DFT results

* amorphous Ga-Zn oxide (Ga:Zn = 5:1), O atom (bonded to 3 Ga; 2.40 Å from the defect) at interstitial H (charge -1; as H on metal; nearest metals Ga at 1.6 Å, Ga at 2.1 Å, Ga at 2.5 Å, Ga at 3.0 Å and Ga at 3.7 Å): LAK on r2SCAN geometries (remark: such values missed their lab check; a learned potential made the glass; usually not the lowest form at this charge; includes a lasting rearrangement of the glass) quadrupole coupling C_Q of ¹⁷O 4.70 MHz
* amorphous In-Ga-Zn-O (In:Ga:Zn = 4:1:1), O atom (neighbours In at 2.03 Å (which has 4 O), Zn at 2.05 Å (5 O), In at 2.09 Å (4 O); 2.8 Å from the defect) at an O vacancy holding one H (charge +1; as H on metal; the missing O was bonded to 4 In; nearest metals In at 2.1 Å, In at 2.3 Å, In at 2.5 Å, In at 2.6 Å and Ga at 3.3 Å): LAK on r2SCAN geometries (remark: such values missed their lab check; a learned potential made the glass) quadrupole coupling C_Q of ¹⁷O 5.55 MHz, field-gradient asymmetry η 0.46